- α-cristobalite SiO2(101) with 4.9 NH2 per nm², etch step (*O)3Si(OH) + H2O(g) → (*O)2Si(OH)2 + *OH (H2O breaking the Si-O back bond), 1.63 nm² cell: HSE06-D3(BJ)//r²SCAN+rVV10 with a CCSD(T) cluster correction (remark: r2SCAN+rVV10 missed its lab check on barriers; a higher saddle may lie on the way; the surface is metastable, as it has a lower form) forward barrier from the adsorbed state 1.96 eV, TS energy relative to isolated reactants 1.45 eV, back-reaction barrier 1.40 eV
- Ge(111), with one H on each top Ge atom, etch step (*Ge)GeBr3 + HCl(g) → *GeH + GeBr3Cl(g) (HCl breaking the last Ge-Ge back bond), 1.25 nm² cell: rev-vdW-DF2//r²SCAN+rVV10 (remark: r2SCAN+rVV10 missed its lab check on barriers; a barrierless path may exist) forward barrier from the adsorbed state 2.13 eV, TS energy relative to isolated reactants 1.88 eV, backward barrier from the surface-bound products 1.70 eV, effective barrier (largest energy rise from an earlier to a later state along the pathway, including desorption) 2.13 eV